Computed values

We ran GGA-PBEsol on N replacing O (NO) in BNbO4 (F-43m) (on 1 of 16 sublattice sites) and found that its substitution energy is 5.16 eV.
We ran HSE on Pt substituting for Pd (4-fold site) in La2Pd3AgP4 (C222) (1 in 9) and found that its density of electronic states g(E) within roughly 0.4 eV on either side of the Fermi level is 0.261 states/eV per atom.
We ran r2SCAN+rVV10 on the (11-20) surface of Ru4RhNi (P3m1) (8.0 Å thin film) and found that its density of electronic states g(E) within roughly 0.2 eV on either side of the Fermi level is 1.445 states/eV per atom.
When NbW2Se6 (Cm) is calculated with HSE03, the density of electronic states g(E) within roughly 0.4 eV on either side of the Fermi level is 0.309 states/eV per atom.